Crystal; Symmetry; Case; Method; Remark; Result
gaseous SbH2(NMe2); -; name: (dimethylamido)dihydridoantimony; binary-encounter-Bethe (BEB) theory on G0W0 levels//ωB97X-D3(BJ); not checked against measurements; peak position of the electron-impact ionization cross section 66 eV
the gas-phase dissociative ionization e⁻ + La(OH)(OiPr)2 → La(OiPr)2⁺ + OH + 2 e⁻; -; -; B2GP-PLYP-D3(BJ)//ωB97X-D3(BJ); not checked against measurements; Eth (thermochemical, 0 K) 9.78 eV
ferroelectric orthorhombic hafnium dioxide; -; pair made of substitutional lanthanum on the hafnium site and substitutional yttrium on the hafnium site, charge -1, spin 1/2, about C1 symmetry, nucleus: Y with 7 O at 2.14 to 2.40 Å, part of the defect, 2.23 Å from the atom with the most spin; HSE; "this charge is never the stable one; the electron may be partly the host's own; the isotropic part lacks core polarization"; "isotropic part of the ⁸⁹Y hyperfine tensor 7.85 MHz; A_dip(⁸⁹Y) (A∥ = A_iso + 2A_dip) -0.52 MHz"
the reaction Al(C2H5)2(Cp)* → Al(C2H5)2* + (Cp)* on Al/Ru-terminated RuAl(110); -; -; harmonic transition-state theory on RPBE//rev-vdW-DF2; -; "log₁₀(k_−1/s⁻¹), reverse step, per site with θ = 1 for each reacting adsorbate, T = 300 °C 6.3; base-10 logarithm of the reactive sticking coefficient at 300 °C -0.3"
molybdenum; Im-3m; substitutional phosphorus, 108-site supercell; r²SCAN; -; "net Bader charge of phosphorus -1.01 e; nearest P–Mo separation 2.72 angstrom; distance of the phosphorus atom from its nominal lattice position 0.00 angstrom; coordination number of P 8; trace of the relaxation volume tensor -3.9 Å^3; isotropic part of the elastic dipole tensor -6.7 eV"
amorphous indium zinc oxide with an atomic In:Zn ratio of 1:2; -; O atom (bonded to 1 In and 3 Zn at 2.01 to 2.13 Å), defect-free, quenched sample 7; HSE06 on r²SCAN geometries; "such values missed their lab check; a learned potential made the glass"; ¹⁷O quadrupole coupling C_Q (eQV_zz/h) -1.57 MHz
a Ga dangling bond (backed by three N) with Ge in place of the Ga near the interface of SiO2 on the polar faces of GaN; -; 0.6 Å into the GaN from interface 1, the Ga face, (0001), of GaN against SiO2; TASK; "one site in one model; shallow levels aren't counted; the defect moves or rebonds away from this site; the carrier is trapped on other atoms nearby"; "energetically favoured charge state with EF at the top of the GaN valence band 2 e; stable defect charge state at EF = EC of GaN -1 e"
a-InGaZnO4 (6.9 OH/nm²); -; "Ga atom (in CH3Ga; bonded to C, and to 3 O of the surface) of the adsorbed product of the step O-H* + O-GaMe2* → (O)2GaMe* + CH4 (earlier: GaMe3 binds at O-H and loses Me as CH4), coverage 0.86 per nm²"; HSE06 ΔSCF on r²SCAN+rVV10 geometries; "not checked against measurements; one small patch, and a learned potential made the glass; the surface is metastable, as it has a lower form; the product may have lower forms"; Ga 2p3/2 BE shift vs. Ga with 3 C neighbors in gaseous Me3Ga -0.84 eV
O2 adsorbate on Ni2Al3(10-11), Al-terminated; -; -; detailed balance with unit sticking on r²SCAN+rVV10//rev-vdW-DF2; "the same calculation in rev-vdW-DF2 missed its lab check on binding energies; some starts fell apart, so it may be short-lived"; "log10(kd/s⁻¹) for desorption at 200 °C -24.3; log10(kd/s⁻¹) for desorption at 300 °C -17.2; log10(kd/s⁻¹) for desorption at 400 °C -12.3"
beta-Ga2O3; C2/m; Re on Ga's site, charge +1, spin 3/2, on the Ga site with 6 O at a mean 2.00 Å, about Cs symmetry, nucleus: Ga with 4 O at 1.83 to 1.86 Å, 3.39 Å from the atom with the most spin, mean of 2 alike; r²SCAN on HSE06 geometries; "the isotropic part lacks core polarization; in a test radical the isotropic part was over 25% off the all-electron value"; "gallium-69 contact hyperfine constant 25.6 MHz; ⁶⁹Ga anisotropic hyperfine parameter b (A∥ = a + 2b) 1.27 MHz"
hydroxylated C-type (bixbyite) In2O3(111) with 3.4 bridging OH per nm²; -; "reaction O-InMe2* + N2O → O-InMe(OMe)* + N2 (oxidant's insertion; following O-H* + InMe3 → O-InMe2* + CH4; the grafted In is bonded to one O and one OH of the surface), 1.78 nm² cell"; rev-vdW-DF2//r²SCAN+rVV10; not checked against measurements; "energy barrier relative to the adsorbed reactants 1.88 eV; ETS relative to the separated reactants 1.60 eV; reverse activation energy relative to the adsorbed products 4.16 eV; overall Ea (max. rise from any state to a later state, incl. desorption) 1.88 eV"
the gas-phase ligand exchange BBr3 + AlI3 → BBr2I + AlBrI2; -; -; PW6B95-D3(BJ)//ωB97X-D3(BJ); not checked against measurements; enthalpy of the singlet transition state for step 2 of 2 relative to the separated reactants at 298 K -22.5 kJ/mol
P substituting for Co at the coincidence interface of Si-terminated CoSi2(111) with N-terminated wurtzite AlN(000-1); -; substituting for Co 1.4 Å from the interface plane, one solute atom per 1.10 nm², matched at 9:13 surface cells, rotated by 13.9°, AlN strained by 0.7% and 0.7%; r²SCAN; "not checked against measurements; an idealized interface, with no sites tried inside the AlN; the solute relaxes over 1 Å off that site"; energy of the segregated solute minus that of the solute on a substitutional site in bulk CoSi2 -0.05 eV
3C-silicon carbide; F-43m; substitutional magnesium on the silicon site, net spin 3 μB at charge +1 and 2 μB at charge 0; DD-r²SCAN + one-dimensional multiphonon theory with HSE06 coupling; "from an extrapolated curve; other routes probably dominate; such values missed their lab check badly, and real capture can be far faster"; σn (direct multiphonon, 300 K, q = +1) 2.2e-24 cm²
layered hexagonal (held flat) AlN with Sr on 25% of the cation sites and Ti on 25% of the cation sites; -; stress-free, one quasi-random Al24Sr12Ti12N48 cell; HSE06 on r²SCAN+rVV10 geometries; not checked against measurements; "valence band top measured from that of the wurtzite phase, using anion alignment 0.23 eV; ΔCBM vs. wurtzite, anion alignment -0.49 eV"
zinc at the Σ7 (321)[-111] symmetric tilt grain boundary in fcc rhodium; -; substituting for Rh 1.9 Å from the boundary plane, one solute atom per 0.81 nm²; r²SCAN; this method missed its lab check; E_seg vs. substitutional solute in bulk Rh (E_seg < 0: segregation favored) -0.04 eV
near-interface oxygen interstitial in a-HfO2/ML-MoS2; -; 0.1 Å into the monolayer MoS2 from interface 2, bonded to 3 Hf at charge +2, bonded to 3 Hf at charge -2; r²SCAN+rVV10; "one site in one model; includes a wider rearrangement of the stack; the defect moves or rebonds away from this site; its depth differs with its charge; the same calculation in HSE06 missed its lab check"; energy separation from the monolayer MoS2 VBM up to the (0/-2) transition level 1.45 eV
silicon; -; pair made of substitutional antimony and interstitial silicon, net spin 1 μB at charge 0 and 0 μB at charge -1; HSE; "it has rearranged away from the named sites; such energies were too low in their lab check"; "vertical emission energy for recombination of a conduction band electron with the defect in charge state 0 0.27 eV; vertical photoionisation energy for electron release from charge state -1 0.35 eV; vertical emission energy for radiative hole capture at charge state -1 0.79 eV; E_opt (vertical), hole photoionization to the valence band from charge 0 0.87 eV"
2D Pb2SSe (SnS prototype), top Pb+S, bottom Pb+Se; -; uniform polarization reversal at fixed lattice, s is the path length over all atoms; r²SCAN+rVV10; not checked against measurements; "ferroelectric displacement of the metal ions along armchair at s = 0.34 Å -0.09 angstrom; ferroelectric displacement of the metal ions along armchair at s = 0.38 Å -0.11 angstrom; ferroelectric displacement of the metal ions along armchair at s = 0.42 Å -0.13 angstrom"
an extra S atom in amorphous Ta36Si14N50; -; in one cell, at the highest saddle of the easiest endless path, with nearby atoms Si 2.03, Ta 2.34, Ta 2.61, Ta 2.63 Å away, without zero-point energy; r²SCAN; "not checked against measurements; a cell of the glass isn't fully settled; the settled glass's own saddles weren't calculated, which makes the barrier unsure; a most stable site has a host atom moved to another place, and a lower one may have been missed; for H in metallic glasses such barriers are mostly above the measured ones; a learned potential made the glass"; energy barrier to diffusion E_diff 3.72 eV
amorphous indium zinc oxide with an atomic In:Zn ratio of 2:1; -; "In atom (bonded to 5 O; 3.52 Å from the defect) at an O vacancy holding one H (charge -1; as H on metal; the missing O was bonded to 3 In; nearest metals In at 1.8 Å, In at 2.0 Å, In at 3.0 Å, In at 3.5 Å and Zn at 3.5 Å)"; HSE06 on r²SCAN geometries; "such values missed their lab check, which had only other elements; a learned potential made the glass; it may ionize in a larger cell; metals trap two of the electrons, and in HSE06 such forms are almost never as stable as charge +1; includes a lasting rearrangement of the glass"; ¹¹⁵In nuclear quadrupole coupling constant (C_Q) -193 MHz
amorphous In-Ga-Zn oxide (In:Ga:Zn = 1:2:1); -; "O atom (bonded to 2 Ga and 1 Zn; to 3 Ga without the defect; 3.90 Å from the defect) at an O vacancy with one H 2.4 Å away (charge -1; as H on metal; the missing O was bonded to 3 Ga; the metals nearest to the vacant site are Ga at 1.4 Å, Zn at 2.0 Å, Ga at 2.3 Å, Zn at 3.0 Å and Ga at 3.2 Å)"; HSE06 on r²SCAN geometries; "such values missed their lab check; a learned potential made the glass; metals trap two of the electrons, and in HSE06 such forms are almost never as stable as charge +1"; ¹⁷O quadrupole coupling C_Q (eQV_zz/h) 4.58 MHz
a 4-atom Pd cluster on bare RuO2(110); -; lowest heaped or upright form; GGA-PBEsol; the slab's magnetism may be an artefact; "d_min(Pd-Pd) in the cluster 2.50 angstrom; d_min to surface O 2.01 angstrom; Bader net charge on the supported cluster (positive = electron-deficient) 0.73 e; net spin magnetisation of the cluster by Hirshfeld partitioning 0.0 μB; E_adh (vs. isolated cluster at its as-adsorbed geometry, positive if bound) 5.58 eV"
amorphous Ga-Zn oxide (Ga:Zn = 1:2); -; Ga atom (bonded to 4 O at 1.85 to 1.89 Å), defect-free, quenched sample 7; r²SCAN; "such values missed their lab check; a learned potential made the glass; the sign means little, as η is near 1"; "C_Q (e²qQ/h) of ⁷¹Ga -10.4 MHz; quadrupole asymmetry parameter η 0.94"